First-principles data

Task: estimate the rev-vdW-DF2 result for monoclinic Sn2OF2 in C2/m, #12 (-0.75% uniaxial strain along [001]).
Answer: maximum first-shell bond length around oxygen 2.125 Å and strain averaged over the two transverse directions 0.290 %

Q: What does PBE give for monoclinic Nb3WO8 in P2/m, #10 (at 20 GPa)?
A: The maximum first-shell bond length around oxygen is 2.052 Å and the ΔV/V0 is -8.749 %.

Task: estimate the LDA result for monoclinic HfTi3O8 in P2/m, #10 (-0.5% biaxial strain in the (100) plane).
Answer: maximum first-shell bond length around oxygen 2.066 Å and relative change in the (100) interplanar spacing 0.656 %

Q: What does r2SCAN give for Pb2ZrSnO6 in Amm2 (-1% biaxial strain in the (100) plane)?
A: The maximum first-shell bond length around oxygen is 2.141 Å and the relative change in the (100) interplanar spacing is 0.635 %.

Q: What does r2SCAN give for orthorhombic Ba3ZrTi2O9 in Pmm2, #25?
A: The maximum first-shell bond length around oxygen is 2.139 Å.

Task: estimate the PBEsol result for alpha-sodium metavanadate in C2/c, #15 (+1% biaxial strain in the (100) plane).
Answer: maximum first-shell bond length around oxygen 1.804 Å and relative change in the (100) interplanar spacing -0.933 %

Q: What does PBE give for monoclinic GeSiN2O in Cc, #9 (+3% biaxial strain in the (001) plane)?
A: The maximum first-shell bond length around oxygen is 1.803 Å and the relative change in the (001) interplanar spacing is -0.854 %.

Task: estimate the r2SCAN+D3(BJ) result for MgSn5O6 in Cm (at 10 GPa).
Answer: maximum first-shell bond length around oxygen 2.184 Å and ΔV/V0 -14.94 %

Q: What does PBEsol give for orthorhombic MgCd2ZnO4 in Amm2, #38 (-1.2% biaxial strain in the (001) plane)?
A: The maximum first-shell bond length around oxygen is 2.192 Å and the relative change in the (001) interplanar spacing is 1.815 %.

Task: estimate the PBE result for orthorhombic IrPtO4 in Cmmm, #65 (+2% uniaxial strain along [100]).
Answer: maximum first-shell bond length around oxygen 2.035 Å and strain averaged over the two transverse directions -0.353 %

Q: What does PBE give for monoclinic zirconium silicate in P2/c, #13 (at 3 GPa)?
A: The maximum first-shell bond length around oxygen is 1.790 Å and the ΔV/V0 is -1.795 %.

Task: estimate the PBEsol result for orthorhombic WNbO4 in Cmmm, #65 (-1.5% uniaxial strain along [010]).
Answer: maximum first-shell bond length around oxygen 2.065 Å and strain averaged over the two transverse directions 0.318 %

Q: What does PBEsol give for orthorhombic Ce2HfO6 in Immm, #71 (+2% uniaxial strain along [100])?
A: The maximum first-shell bond length around oxygen is 2.823 Å and the strain averaged over the two transverse directions is -0.644 %.

Task: estimate the r2SCAN result for monoclinic Hf2TiGeO8 in Cm, #8 (+0.5% biaxial strain in the (001) plane).
Answer: maximum first-shell bond length around oxygen 2.232 Å and relative change in the (001) interplanar spacing -0.373 %

Task: estimate the rVV10 result for WMo3O12 in Pm (+1% uniaxial strain along [100]).
Answer: maximum first-shell bond length around oxygen 1.966 Å and strain averaged over the two transverse directions -0.304 %

Task: estimate the PBE result for orthorhombic ZrSi3O8 in Fmm2, #42 (-3% uniaxial strain along [001]).
Answer: maximum first-shell bond length around oxygen 1.636 Å and strain averaged over the two transverse directions 1.009 %

Task: estimate the r2SCAN result for monoclinic BaSr2Sn3O6 in C2, #5 (-3.6% biaxial strain in the (001) plane).
Answer: maximum first-shell bond length around oxygen 2.553 Å and relative change in the (001) interplanar spacing 2.088 %

Task: estimate the PBEsol result for titanium dioxide-II in Pbcn, #60 (-1.5% biaxial strain in the (001) plane).
Answer: maximum first-shell bond length around oxygen 2.050 Å and relative change in the (001) interplanar spacing 1.340 %

Task: estimate the rev-vdW-DF2 result for orthorhombic copper gallium oxide in Cmc21, #36.
Answer: maximum first-shell bond length around oxygen 2.113 Å

Q: What does PBE give for TiRuO4 in Cmmm (+3% biaxial strain in the (100) plane)?
A: The maximum first-shell bond length around oxygen is 2.093 Å and the relative change in the (100) interplanar spacing is -0.985 %.

Task: estimate the rev-vdW-DF2 result for orthorhombic tungsten dioxydibromide in Pmma, #51 (-0.5% uniaxial strain along [100]).
Answer: maximum first-shell bond length around oxygen 1.892 Å and strain averaged over the two transverse directions 0.123 %

Q: What does PBE give for orthorhombic MgFeO2 in Pmmm, #47?
A: The maximum first-shell bond length around oxygen is 2.145 Å.

Task: estimate the PBEsol result for orthorhombic HfSn3O8 in Pmmm, #47 (at 1.5 GPa).
Answer: maximum first-shell bond length around oxygen 2.207 Å and ΔV/V0 -0.656 %

Task: estimate the PBEsol result for triclinic Hf2SnSiO8 in P-1, #2 (+1% biaxial strain in the (010) plane).
Answer: maximum first-shell bond length around oxygen 2.117 Å and relative change in the (010) interplanar spacing -0.768 %

Task: estimate the PBEsol result for coesite (silica) (-4.5% biaxial strain in the (001) plane).
Answer: maximum first-shell bond length around oxygen 1.623 Å and relative change in the (001) interplanar spacing 2.641 %

Q: What does PBEsol give for monoclinic GeSiO4 in P21, #4 (+1.5% uniaxial strain along [100])?
A: The maximum first-shell bond length around oxygen is 1.755 Å and the strain averaged over the two transverse directions is -0.043 %.

Task: estimate the PBEsol result for orthorhombic CrMnO4 in Cmmm, #65.
Answer: maximum first-shell bond length around oxygen 1.891 Å